DFT results

[PBEsol] rhombohedral MnSiO3 (manganese metasilicate) (space group R-3, no. 148), +1.6% (0001) biaxial strain, out-of-plane dimension fixed: maximum local spin moment = 4.137 μ_B, elastic strain energy = 7.528 meV/atom, mean in-plane stress σ_∥ (positive = tensile) = 7.816 GPa
[PBEsol] monoclinic CaSnAs2O8 (space group C2/m, no. 12), fixed CaSnP2O8 cell (remark: without LO-TO splitting): highest Γ-point phonon frequency = 937 cm⁻¹